Q: What does HSE06 give for Ga7Sb5As2 in R3m?
A: The volume is 27 Å³/atom.

Q: What does PBE0 give for Be2CdSSe2 in Cmc21, No. 36 (same cell size and shape as Be2ZnSSe2)?
A: The theoretical band gap is 4.5 eV.

Q: What does PET-OMat-S (machine-learned potential) give for ordered Ga1.5Al0.5NSb in Cmm2, No. 35?
A: The volume is 19 Å³/atom.

Task: estimate the PET-OMat-S (machine-learned potential) result for HfMnPtRh in F-43m, No. 216 (remark: doubtful: the cell is unstable against strain in DFT).
Answer: elastic constant C11 106.0 GPa, elastic constant C12 187.4 GPa and elastic constant C44 73.10 GPa